Crystal	Symmetry	Theory	Result
orthorhombic V₂FeRh₃	Cmmm	DFT (r2SCAN)	distance between the nearest vanadium and rhodium atoms 2.60 angstrom; distance between the nearest iron and rhodium atoms 2.63 angstrom
rhombohedral Tl₄HoTm₃S₈	R-3m	r²SCAN+rVV10	distance between the nearest thulium and sulfur atoms 2.70 angstrom; distance between the nearest holmium and sulfur atoms 2.72 angstrom; distance between the nearest thallium and sulfur atoms 3.19 angstrom
Tl2VSe2F	P21/m	DFT (r2SCAN)	distance between the nearest thallium and fluorine atoms 2.43 angstrom; distance between the nearest vanadium and selenium atoms 2.50 angstrom
CaYP7O20	C2/c	DFT (r2SCAN)	distance between the nearest phosphorus and oxygen atoms 1.46 angstrom; distance between the nearest yttrium and oxygen atoms 2.23 angstrom; distance between the nearest calcium and oxygen atoms 2.29 angstrom
monoclinic Mg₂CuGa₂	C2/m	DFT (r2SCAN)	distance between the nearest copper and gallium atoms 2.40 angstrom; distance between the nearest magnesium and gallium atoms 2.77 angstrom; distance between the nearest magnesium and copper atoms 2.84 angstrom
Y6NiSb2	P-62m	r²SCAN+rVV10	distance between the nearest yttrium and nickel atoms 2.83 angstrom; distance between the nearest yttrium and antimony atoms 3.23 angstrom
monoclinic Y₃Rh₂Sn₄	C2/m	DFT (r2SCAN)	distance between the nearest rhodium and tin atoms 2.61 angstrom; distance between the nearest yttrium and rhodium atoms 2.95 angstrom; distance between the nearest yttrium and tin atoms 3.14 angstrom
tetragonal Sc₃Ru₂Cu	P4/mmm	DFT (r2SCAN)	distance between the nearest scandium and ruthenium atoms 2.71 angstrom; distance between the nearest scandium and copper atoms 2.82 angstrom
hexagonal TiTa₃S₆	P6₃22	DFT (r2SCAN)	distance between the nearest tantalum and sulfur atoms 2.47 angstrom; distance between the nearest titanium and sulfur atoms 2.48 angstrom
hexagonal Sr₂Pd₇In₁₂	P-6	DFT (r2SCAN)	distance between the nearest palladium and indium atoms 2.70 angstrom; distance between the nearest strontium and indium atoms 3.42 angstrom; distance between the nearest strontium and palladium atoms 3.44 angstrom
orthorhombic BaLaCuTeSeS	Pnma	r²SCAN+rVV10	distance between the nearest copper and sulfur atoms 2.44 angstrom; distance between the nearest copper and selenium atoms 2.49 angstrom; distance between the nearest copper and tellurium atoms 2.59 angstrom; distance between the nearest lanthanum and selenium atoms 3.01 angstrom; distance between the nearest barium and sulfur atoms 3.24 angstrom
D024 HfPt₃	P6₃/mmc	DFT (r2SCAN)	first-neighbor distance r(Pt–Pt) 2.78 angstrom; distance between the nearest hafnium and platinum atoms 2.83 angstrom
tetragonal CaPu₂Te₄	I-42d	r²SCAN+rVV10	distance between the nearest calcium and tellurium atoms 3.16 angstrom; distance between the nearest plutonium and tellurium atoms 3.16 angstrom
Nb14WRh	Cmmm	DFT (r2SCAN)	distance between the nearest niobium and tungsten atoms 2.75 angstrom; distance between the nearest niobium and rhodium atoms 2.77 angstrom; first-neighbor distance r(Nb–Nb) 2.80 angstrom
cubic Y₄RuZn	F-43m	DFT (r2SCAN)	distance between the nearest yttrium and ruthenium atoms 2.74 angstrom; first-neighbor distance r(Zn–Zn) 2.84 angstrom; distance between the nearest yttrium and zinc atoms 3.33 angstrom
Cu2CoTe3	C2/m	DFT (r2SCAN)	first-neighbor distance r(Cu–Cu) 2.45 angstrom; distance between the nearest copper and tellurium atoms 2.52 angstrom; distance between the nearest cobalt and tellurium atoms 2.60 angstrom